We ran r2SCAN on SrRhGeSi2 [I4mm] and found that its mean Bader atomic volume of strontium is 17.3 Å3, its mean Bader atomic volume of rhodium is 22.2 Å3, its mean Bader atomic volume of germanium is 20.9 Å3 and its mean Bader atomic volume of silicon is 16.6 Å3.